DFT results

When dissociative ionization of gaseous CrO2Cl(NH2) to CrO2Cl⁺ + NH2 + 2e⁻ by electron impact is calculated with CCSD(T)//ωB97X-D3(BJ) (remark: not checked against measurements; some of this molecule's thresholds have a large triples correction), the thermochemical reaction threshold ΔE(0 K) is 13.52 eV.

We ran DFT-r2SCAN on selenium on the oxygen site in m-HfO2 (on the O site with 3 Hf neighbours at a mean 2.08 Å, net spin 0 μB at charge +4 and 1 μB at charge +3, in a metastable form at charge +4) (remark: it has rearranged away from the named sites; one charge is never the lowest (negative U); the host also self-traps holes; such energies were too low in their lab check) and found that its vertical hole photoionization energy of the defect in charge state +4 is 2.72 eV.

When the Sn impurity on the (0001) surface of Ru in P63/mmc, no. 194 (unreconstructed, with the A step (close-packed, with a square microfacet), on the vicinal (01-19) surface with terraces 10.5 Å wide on average, between A and B steps in turn, one Sn per 8.1 Å of step, relative to Sn in place of a top-layer Ru atom in the terrace's middle) is calculated with RPBE on rescaled PBEsol geometries (remark: not checked against measurements), the site energy for substitution of a step-edge Ru atom is -0.34 eV, the substitutional site energy at a surface-layer Ru position at the step bottom is 0.71 eV, the relative energy of the step-bound adatom configuration (additional Ru atom taken at the bulk energy per atom) is -0.33 eV and the energy of the terrace adatom site, with the extra Ru atom at its bulk chemical potential is 0.59 eV.

When the reaction MoCl5(g) + 5/2 H2(g) → Mo(s) + 5 HCl(g) is calculated with RPBE//rev-vdW-DF2 (remark: this method missed its lab check, putting depositions too far uphill), the reaction energy from total electronic energies is 0.49 eV, the ΔG at 200 °C with each gas at 1 bar is -0.52 eV, the ΔG at 300 °C with each gas at 1 bar is -0.73 eV and the ΔG at 400 °C with each gas at 1 bar is -0.94 eV.

We ran HSE06 on r2SCAN geometries on an O atom (bonded to 2 Ga and 2 Zn; 2.73 Å from the defect) at interstitial H (charge +1; as a hydroxyl; nearest metals Zn at 2.3 Å, In at 2.5 Å, Zn at 2.6 Å, Ga at 2.6 Å and Zn at 2.8 Å) in InGaZnO4 in the amorphous phase (remark: such values missed their lab check; a learned potential made the glass) and found that its ¹⁷O quadrupolar coupling constant C_Q is -4.48 MHz.

When the isolated neutral H–Ba diatomic system (lowest electronic state found, relative to the separate atoms) is calculated with scalar-relativistic LDA (remark: not checked against measurements), the energy relative to the separated atoms at R = 0.05 Å is 10381.5 eV, the energy relative to the separated atoms at R = 0.07 Å is 6477.7 eV, the energy relative to the separated atoms at R = 0.1 Å is 3760.2 eV, the energy relative to the separated atoms at R = 0.125 Å is 2611.5 eV, the energy relative to the separated atoms at R = 0.15 Å is 1918.8 eV and the energy relative to the separated atoms at R = 0.2 Å is 1152.0 eV.

We ran PBE0-D3(BJ) on gaseous BiMe2(OEt) and found that its r(Bi-C) between the central atom and the ligand is 2.249 Å, its r(Bi-O) between the central atom and the ligand is 2.078 Å, its partial charge on the central Bi from IAO population analysis is 1.00 e and its atoms-in-molecules (AIM) charge of the central Bi atom is 1.25 e.

We ran DFT-r2SCAN on an O atom (bonded to 2 In and 1 Ga at 1.85 to 2.22 Å) in amorphous In-Ga-Zn-O (In:Ga:Zn = 3:1:2) (defect-free, quenched sample 7) (remark: such values missed their lab check; a learned potential made the glass) and found that its ¹⁷O quadrupolar coupling constant C_Q is 4.81 MHz and its EFG asymmetry parameter η is 0.12.

We ran rev-vdW-DF2 on NMe3 adsorbed on bare θ-TaN(0001), ending in Ta (coverage 1.12 per nm², intact) (remark: the surface is metastable, as it has a lower form) and found that its closest bonding distance of adsorbate N to surface Ta is 2.44 Å.

When Si(nPr)Cl3 adsorbed on amorphous Al2O3 with 7.2 OH per nm² (coverage 0.90 per nm², intact) is calculated with RPBE-D3//r2SCAN+rVV10 (remark: not checked against measurements; one small patch, and a learned potential made the glass; the surface is metastable, as it has a lower form; at best metastable, as a reacted form is lower in r2SCAN+rVV10; a bond of the surface opens), the adsorption energy, defined as E(adsorbate/surface) − E(surface) − E(free adsorbate) is -0.63 eV.

When triethylaluminium adsorbed on bare W(110) surface (1.13 nm² cell) is calculated with rev-vdW-DF2//r2SCAN+rVV10 (remark: this method missed its lab check on desorption; a lower, reacted state exists), the ΔE_ads for the molecularly adsorbed state (negative = stable) is -2.25 eV.

We ran ωB97X-D3(BJ) on gaseous S(OH)(OEt)⁺ (doublet, cation of: ethoxo(hydroxo)sulfur) and found that its length of the shortest bond between central S and ligand O is 1.517 Å, its longest center-to-ligand S–O distance is 1.578 Å and its O–S–O interatomic angle is 103 °.